Simulation summary

We ran r2SCAN with HSE06's shift on amorphous 56In2O3·29Ga2O3·15Al2O3 (remark: a learned potential made the glass) and found that its refractive index at 633 nm is 1.991.
We ran r2SCAN with HSE06's shift on amorphous Si52C26N22 at 2.328 g/cm³ (remark: a learned potential made the glass; this method failed a lab check: refractive index) and found that its refractive index at 633 nm is 2.582.
When amorphous 28.1Ga2O3·28.1In2O3·43.8ZnO is calculated with r2SCAN with HSE06's shift (remark: a learned potential made the glass), the refractive index at 633 nm is 2.029.
When amorphous 35.6Al2O3·51.9SiO2·12.6La2O3 is calculated with r2SCAN with HSE06's shift (remark: a learned potential made the glass), the refractive index at 633 nm is 1.674.
When amorphous 46In2O3·54ZnO is calculated with r2SCAN with HSE06's shift (remark: a learned potential made the glass), the refractive index at 633 nm is 2.157.
When amorphous Sn70Ga30 oxide is calculated with r2SCAN with HSE06's shift (remark: a learned potential made the glass), the refractive index at 633 nm is 2.023.
We ran r2SCAN with HSE06's shift on amorphous Si47H36N17 at 2.160 g/cm³ (remark: a learned potential made the glass; this method failed a lab check: refractive index) and found that its refractive index at 633 nm is 2.861.
We ran r2SCAN with HSE06's shift on amorphous 79.5SnO2·15.1Al2O3·5.4In2O3 (remark: a learned potential made the glass) and found that its refractive index at 633 nm is 1.987.
When amorphous 78.6In2O3·21.4ZnO is calculated with r2SCAN with HSE06's shift (remark: a learned potential made the glass), the refractive index at 633 nm is 2.181.
When amorphous 78.7ZnO·14.9SnO2·6.4In2O3 is calculated with r2SCAN with HSE06's shift (remark: a learned potential made the glass), the refractive index at 633 nm is 2.117.
We ran r2SCAN with HSE06's shift on amorphous 43.8In2O3·46.2MgO·10Al2O3 (remark: a learned potential made the glass) and found that its refractive index at 633 nm is 1.962.
We ran r2SCAN with HSE06's shift on a-Si32B68 (2.172 g/cc) (remark: a learned potential made the glass; this method failed a lab check: refractive index) and found that its refractive index at 633 nm is 3.626.